Simulation summary

[RPBE//rev-vdW-DF2] adsorbed AlH2(CH3) splitting into adsorbed AlH2 and CH3 on θ-CuAl2(101) (Al/Cu-terminated) (remark: this method puts whole depositions too far uphill): reaction energy with each species adsorbed separately = 0.34 eV
[LAK on r2SCAN geometries] amorphous indium gallium zinc oxide with an atomic ratio of In:Ga:Zn = 2:3:1, Ga atom (bonded to 5 O at 1.81 to 2.02 Å), defect-free, melt-quenched sample 3 (remark: such values missed their lab check; a learned potential made the glass): C_Q(⁷¹Ga) = -12.3 MHz
[r2SCAN] indium zinc oxide (amorphous, 1 In per 1 Zn), Zn atom (bonded to 4 O; 3.95 Å from the defect) at interstitial H (charge +1; as a hydroxyl; nearest metals Zn at 2.5 Å, Zn at 2.6 Å, Zn at 2.6 Å, In at 2.6 Å and In at 2.8 Å) (remark: not checked against measurements; a learned potential made the glass; without the cell's charged background, about 0.2 eV higher per unit of positive charge; with the core hole its sign may differ): Zn 1s binding energy shift in the initial-state approximation, relative to the Zn mean in the pristine film = 0.16 eV, initial-state Zn 1s core-level shift (CLS) from the same atom's binding energy in the pristine structure = 0.30 eV
[harmonic transition-state theory on rev-vdW-DF2] the reaction HCOOH* → HCOO* + H* on Ru(10-15) precovered with 5.9 C2H5 per nm², 1.35 nm² cell (remark: this method missed its lab check on clean surfaces' barriers; the layer rearranges into a higher form than its reference, and a lower one may exist; the layer has a lower arrangement that the search missed; the search may have missed a lower arrangement of the layer): lg(k_fwd/s⁻¹) at 200 °C = 12.2, lg(k_fwd/s⁻¹) at 300 °C = 12.3, lg(k_fwd/s⁻¹) at 400 °C = 12.5
[HSE06] interstitial H at the (011) twin boundary in monoclinic HfO2, charge -1, GB area of 1.13 nm² per solute atom (remark: not checked against measurements; no finite-size charge correction; the two grains differ in potential): E_seg at the most stable site, relative to a bulk HfO2 interstitial site (negative = bound) = -0.80 eV
[harmonic transition-state theory on rev-vdW-DF2] reaction Rh(MeCp)(chd)* + O* → Rh(cyclo[C(CH2)CHCHCHCH])(chd)* + OH* on Rh(211) precovered with 7.9 O per nm², 1.78 nm² cell, chd: 1,3-cyclohexadiene (remark: this method missed its lab check on clean surfaces' barriers; the layer rearranges into a higher form than its reference, and a lower one may exist; an adsorbate's ring lies on the surface, and has nearly left its metal; may be too fast, as any rise to the separated fragments isn't counted): base-10 logarithm of the per-site forward rate constant in s⁻¹ at 200 °C and unit coverages = 5.2, base-10 logarithm of the per-site forward rate constant in s⁻¹ at 300 °C and unit coverages = 6.5, base-10 logarithm of the per-site forward rate constant in s⁻¹ at 400 °C and unit coverages = 7.5
[r2SCAN-D4/SMD//B3LYP-D4] aq. H2SO5 oxidation of Ge(SiH3)(OH)2-SiH3 (Ge-Si bond, SiGe cluster model), 3 more explicit waters, c(etchant) = 1 mol/L, etchant preassembled, oxidation in multiple steps (remark: this method missed its lab check): Gibbs free energy of association of the separated reactants into the reactant complex at 25 °C = -4.3 kJ/mol
[r2SCAN] near-interface Ge dangling bond backed by three Ge, GeO2 on Ge(001), 0.9 Å into the Ge from interface 1, total charge 0, reaction: Ge-H → bare Ge + H in a nearby bond (remark: one path at one site in one model; not checked against measurements): ΔE‡ (forward) = 1.93 eV, back-reaction barrier, Eb,rev = 0.75 eV, total-energy change from initial to final state = 1.18 eV
[r2SCAN on HSE06 geometries] rutile TiO2 [P42/mnm], Os on Ti's site, charge 0, spin 1, about D2h symmetry, nucleus: O with 3 Ti at 1.90 to 1.99 Å, 5.39 Å from the atom with the most spin, mean of 4 alike (remark: in a test radical the isotropic part was over 25% off the all-electron value): isotropic hyperfine parameter a for ¹⁷O = -0.38 MHz, anisotropic part b of the ¹⁷O hyperfine interaction (A∥ = a_iso + 2b) = -0.28 MHz
[ωB97X-D3(BJ)] gas-phase reaction Ru(cyclo[CHCHCHCHN])(EtCp) + Si(O)(OSiH3)3 → Ru(cyclo[C(CHCH3)CHCHCHCH])(cyclo[CHCHCHCHN]) + Si(OH)(OSiH3)3, second reactant: a molecular model of a non-bridging oxygen, which is an Si-O radical; surface modeled: silica: first reactant's reacting C–H bond length = 1.10 Å, MBO of the reacting C–H bond in reactant 1 = 0.94, Hirshfeld charge of Ru in the first reactant = 0.31 e, Hirshfeld charge q(C) at the first reactant's reaction site = -0.07 e
[HISS] V_O defect in amorphous In-W oxide, In/W = 5/1 (remark: a learned potential made the glass; not checked against measurements): standard deviation over sites of the lowest single-hop vacancy migration barrier, charge +2 = 0.42 eV
[LAK with a full core hole on r2SCAN geometries] amorphous In-Ga oxide (In:Ga = 2:1), O atom (neighbours In at 2.12 Å (which has 5 O), In at 2.20 Å (6 O), In at 2.31 Å (6 O), In at 2.33 Å (5 O)), defect-free, quenched sample 1, 1 eV broadening, energy scale calibrated to ZnO's measured peak (remark: such values missed their lab check; a learned potential made the glass): O K-edge absorption onset at a cross section of 0.25 Mb = 531.49 eV, center of gravity of the O K-edge absorption from 528 to 548 eV = 538.20 eV, location of the 1st of 3 maxima in the O K-edge absorption cross-section = 533.0 eV, E_peak (O K-edge XAS, 2nd of 3 peaks) = 536.8 eV, O K-edge absorption peak energy (3rd of 3 peaks) = 545.6 eV